Calculated properties

Calculations on an O atom (neighbours Ga at 1.81 Å (which has 5 O), Zn at 1.93 Å (4 O), In at 2.15 Å (5 O); 2.72 Å from the defect) at an O vacancy holding two H (charge 0; as two H on metals; the missing O was bonded to 2 In, 1 Ga and 1 Zn; nearest metals Zn at 2.1 Å, In at 2.2 Å, Ga at 2.3 Å, In at 2.4 Å and In at 3.3 Å) in amorphous In-Ga-Zn-O (In:Ga:Zn = 1:2:1) with LAK ΔSCF on r2SCAN geometries (remark: not checked against measurements; a learned potential made the glass) yield an O 1s core-level shift (CLS) from the mean O binding energy in the pristine film of -0.60 eV.
With rev-vdW-DF2, we obtain for HCHO* → CH2* + O* on Mo(110) precovered with 1.7 C6H6/nm² (in-plane cell area 1.75 nm²) (remark: this method missed its lab check on clean surfaces' barriers) an activation barrier relative to the adsorbed reactant of 0.44 eV and a transition-state energy relative to the separately adsorbed products of 2.04 eV.
With ωB97M-V/C-PCM//B3LYP-D4, we obtain for the aqueous oxidation of the Ge-H bond of Ge(SiH3)3-H (a cluster model of SiGe) by H2O2 with HCl (3 further explicit waters, etchant at 1 mol/L, its parts already together, one-step oxidation) (remark: this method missed its lab check) a ΔG(separated reactants → reactant complex) at 25 °C of 38.9 kJ/mol, a transition-state Gibbs free energy relative to separated reactants, Ge-O and H-O formation, Ge-H and O-O cleavage and H transfer at 25 °C of 125.7 kJ/mol and a product-complex free energy at 25 °C, referenced to the free reactants of -369.4 kJ/mol.
Calculations on a 6-atom Mo cluster on the bare α-MoO3(010) surface (lowest-energy geometry found, no chemical reaction with the support) with HSE06+D3(BJ)//r2SCAN+rVV10 (remark: the same calculation in r2SCAN+rVV10 missed its lab check; an atom lies within the surface; includes a change of depth between the clusters; a larger cell may hold a lower, longer shape; the program warned about an electronic state) yield a dissociation energy into adsorbed 4-atom and 2-atom clusters of -1.07 eV.
Calculations on Zn-site Li (LiZn) in ordered ZnSe0.25S0.75 in P-43m (ordered structure, atoms exchanged with the bulk elements) with rev-vdW-DF2 with HSE06 band edges (remark: not checked against measurements) yield a formation energy with the Fermi level at midgap of -0.51 eV and a q minimizing the formation energy E_f(q) at EF = Eg/2 above the VBM of -1 e.
Calculations on atomic sulfur on Pt(111) (S coverage 2.1 atoms/nm², lowest-energy site) with rev-vdW-DF2 yield a max. host atom displacement of 0.12 angstrom and an E_strain(host) of 0.20 eV.
With r2SCAN+rVV10 on r2SCAN geometries, we obtain for an extra rhodium atom in amorphous SiOₓ where x = 1.5 (q = -1, EF = Eg/2 above the VBM, average of the lowest-energy sites of all cells) (remark: not checked against measurements; the glass is a bond-switching model) an insertion energy relative to bulk Rh of 1.42 eV and a formation energy with μ_Rh set to the energy of an isolated Rh atom of -4.37 eV.
With DFT-r2SCAN, we obtain for C substituting for Si at the coincidence interface of Si-terminated CoSi2(111) with N-terminated wurtzite AlN(000-1) (substituting for Si 0.5 Å from the interface plane, one solute atom per 1.10 nm², matched at 9:13 surface cells, rotated by 13.9°, AlN strained by 0.7% and 0.7%) (remark: not checked against measurements; an idealized interface, with no sites tried inside the AlN; may depend strongly on the coverage) an energy change on moving the solute from a substitutional site in bulk CoSi2 to the segregation site of -0.96 eV.
With r2SCAN+rVV10//rev-vdW-DF2, we obtain for AlH(CH3)2* → AlH(CH3)* + CH3* on Al-terminated Al3Ti(110) with 3.6 CH3CH(CH3)O nm⁻² preadsorbed (in-plane cell area 1.4 nm²) (remark: the same calculation in rev-vdW-DF2 missed its lab check on clean surfaces' barriers; the layer rearranges into a higher form than its reference, and a lower one may exist; only an estimate, as no saddle converged; the clean surface's value is doubtful) a TS energy shift, covered minus clean surface, gas-referenced of 0.54 eV.
Calculations on a surface Si atom (bonded to H, 2 Si and Ge; 0.7 Å below the adsorbate-free surface's top heavy atom) beside intact adsorbed SiHMe3 on bare Si0.5Ge0.5(100) in the p(2×2) buckled-dimer reconstruction (coverage 0.82 × 10¹⁴ cm⁻²) with PBEsol ΔSCF on r2SCAN+rVV10 geometries (remark: its lab check passed, but had no case like this; one random arrangement of the alloy) yield a Si 2p3/2 core-level binding energy (CLBE, from the surface's pre-adsorption vacuum level, aligned to one measured peak) of 104.73 eV and a Si 2p3/2 chemical shift referenced to the substrate's own Si 2p3/2 line of 0.44 eV.
With r2SCAN+rVV10, we obtain for 4-atom zinc cluster on the (110) surface of tantalum (lowest-energy geometry found, no chemical reaction with the support) (remark: this method missed its lab check) an energy gain per atom on clustering of isolated adatoms (positive if clustering is favourable) of 0.09 eV, a detachment energy of one atom to an isolated adatom of 0.14 eV, an energy per atom relative to the bulk metal of -0.38 eV, a mean adsorption energy per atom relative to free atoms (positive = exothermic) of 2.06 eV and a dissociation energy into adsorbed 2-atom and 2-atom clusters of 0.22 eV.
With r2SCAN with HSE06 band edges, we obtain for In-site Bi (BiIn) in InN (remark: a further charge may be stable; this method missed its lab check) a q_max (stable charge states) of 2 e and a lowest value of q among the stable charge states of 1 e.
Calculations on the band of the antisymmetric C-H stretch of CH3 bonded to Si (the lower in wavenumber of 2 such; one mode per cell) at the reacting site after the step SiMe3(NMe2) → SiMe3* + NMe2* on bare β-Si3N4(0001) (1.5 nm² cell) with DFT-PBEsol (remark: such values missed their lab check in r2SCAN+rVV10; the product may have lower forms) yield a harm. freq. of 3023 cm-1.
Calculations on the reaction O-Sn(NMe2)3* + H2O → O-Sn(NMe2)2(OH)* + HNMe2 (co-reactant's ligand exchange; following O-H* + Sn(NMe2)4 → O-Sn(NMe2)3* + HNMe2; the grafted Sn is bonded to two O of the surface) on hydroxylated (-111) surface of monoclinic HfO2, bearing 2.3 terminal and 2.3 bridging OH groups per square nanometre (A = 1.31 nm² per surface cell) with r2SCAN+rVV10 (remark: this method missed its lab check on barriers; a higher saddle may lie on the way; the barrier may be largely the molecule's release from another site) yield an Ea from the adsorbed state of 1.23 eV, a TS energy vs. separated reactants of -0.14 eV and a backward barrier from the adsorbed products of 0.73 eV.
With DFT-HSE06, we obtain for a pair made of a vacant Zn site and Zn-site Cd (VZn–CdZn) in sphalerite (ZnS) (ground-state configuration along the migration path) (remark: a rival form or path lies close; not checked against measurements) a lowest principal value of the defect elastic dipole, q = -2, Fermi energy at the valence-band maximum (expansion positive) of 0.2 eV, an intermediate principal value of the elastic dipole tensor (positive = expansive) for charge state -2, Fermi level at the VBM of 1.0 eV and a largest eigenvalue of the defect force-dipole tensor at charge -2, with the Fermi level at the valence band edge (positive when the defect expands the lattice) of 1.5 eV.
With DD-r2SCAN, we obtain for Cu on Ga's site in zinc-blende GaP in F-43m (net spin 2 μB at charge 0 and 1 μB at charge -1) (remark: such barriers missed their lab check, and real ones can be far lower) an activation barrier for capture of a hole at charge -1, Marcus model of 0.23 eV.
With ωB97X-D3(BJ), we obtain for the gas-phase proton-transfer reaction Ga(CH3)(NH2)2 + NH3 → Ga(NH2)3 + CH4 a distance between the Ga and C atoms of the reacting bond in the first reactant of 1.96 angstrom, a Mayer bond order (MBO) of the reactive Ga–C bond in the first reactant of 1.09, a Ga partial charge in the first reactant (Hirshfeld scheme) of 0.53 e, a length of the reacting H–N bond in the second reactant of 1.01 angstrom and a Mayer bond order of the second reactant's reacting hydrogen–nitrogen bond of 1.00.
With DFT-HSE06, we obtain for a Si dangling bond (backed by three Si) with added O near the interface of HfSiO4 on Si(001) (0.6 Å into the Si from interface 2, the lower (001) face of Si against HfSiO4) (remark: one site in one model; the defect moves or rebonds away from this site; this method missed its lab check) an isotropic hyperfine coupling constant A_iso of the 17O nucleus with the most spin density, charge state 0 of -18.8 MHz.
With r2SCAN on HSE06 geometries, we obtain for a pair made of Zr-site Ti and Zr-site Si (TiZr–SiZr) in monoclinic ZrO2 (charge -1, spin 1/2, about C1 symmetry, nucleus: Zr with 7 O at 2.07 to 2.25 Å, 3.37 Å from the atom with the most spin) (remark: hardly checked against measurements for such a metal; the isotropic part lacks core polarization; in a test radical the isotropic part was over 25% off the all-electron value) an anisotropic component (A∥ − A_iso)/2 of the ⁹¹Zr hyperfine tensor of 0.27 MHz.
With r2SCAN on r2SCAN+rVV10 geometries, we obtain for the reaction Ge-Se + NH3 → Ge-NH2 + H-Se of one molecule with one Ge-Se bond in amorphous GeSe2 (mean over 3 typical bonds) (remark: the same calculation in r2SCAN+rVV10 missed its lab check on reaction energies; a learned potential made the glass) an energy of the product minus that of the free molecule plus the empty glass of 1.06 eV.
Calculations on monoclinic HfO2, space group P21/c, with Sn substituted on 6.25% of the cation sublattice (coherent with the (001) plane of the polar phase at -2% biaxial strain, in its own most stable orientation, one SQS supercell (Hf30Sn2O64)) with r2SCAN+rVV10 yield a mean qB(Hf) of 2.71 e.
With PBE0-D3(BJ)//ωB97X-D3(BJ), we obtain for VCl4 + Al(N(CH3)2)3 → V(N(CH3)2)Cl3 + Al(N(CH3)2)2Cl (ligand exchange, gas phase) (remark: not checked against measurements) a ΔHr(T = 298 K) of -99.8 kJ/mol.
Calculations on Si–H bond scission by OH⁻(aq) in the Si(OSiH3)3–H cluster representing the native oxide of Si (with 3 extra explicit water molecules and 1 M etchant, via an associative route) with r2SCAN-D4/SMD//B3LYP-D4 (remark: this method missed its lab check; in ωB97M-V/SMD it lies below a neighboring minimum, so is no barrier from that side) yield a Gibbs energy ΔG of transition state 3 (hydrogen transfer step) with respect to infinitely separated reactants at 25 °C of 0.9 kJ/mol.
Calculations on B on N's site in BN in F-43m (charge -1, spin 1/2, about C3v symmetry, nucleus: N with 4 B at 1.54 to 1.59 Å, 2.51 Å from the atom with the most spin, mean of 3 alike) with r2SCAN on HSE06 geometries (remark: in a test radical the isotropic part was over 25% off the all-electron value) yield an isotropic hyperfine parameter A_iso of ¹⁴N of 10.8 MHz and a ¹⁴N anisotropic hyperfine constant b (A∥ = a + 2b) of 2.27 MHz.